First-principles data

Tc<sub>3</sub>ReTl<sub>2</sub>O<sub>16</sub> [P-1] by r2SCAN+rVV10 => bulk modulus 19 GPa
W<sub>2</sub>TiKSi<sub>6</sub>N<sub>12</sub> [P-62m] by r2SCAN => bulk modulus 113 GPa
Ti<sub>2</sub>Si [Immm] by r2SCAN => bulk modulus 144 GPa
TiNi<sub>4</sub>O<sub>6</sub> [Fddd] by r2SCAN+U => bulk modulus 174 GPa
K<sub>3</sub>Yb<sub>2</sub>P<sub>3</sub>O<sub>12</sub> [Ia-3d] by r2SCAN => bulk modulus 92 GPa
HfMgLa<sub>2</sub>O<sub>6</sub> [P2<sub>1</sub>/c] by r2SCAN => bulk modulus 151 GPa
MoTaAs [P4/nmm] by r2SCAN+rVV10 => bulk modulus 135 GPa
PdV2O6 [C2/c] by r2SCAN+U+rVV10 => bulk modulus 60 GPa
TaSiTe [P4/nmm] by r2SCAN => bulk modulus 44 GPa
Pt<sub>5</sub>TiSi [Cm] by r2SCAN => bulk modulus 208 GPa
CdSb<sub>2</sub>O<sub>6</sub> [P321] by r2SCAN+rVV10 => bulk modulus 162 GPa
AlW<sub>3</sub> [P4/nmm] by PBEsol => bulk modulus 248 GPa